RPBE predicts that tetragonal CuO (copper oxide) in P4_2/mmc, #131 has a calculated bandgap of 0.0 eV.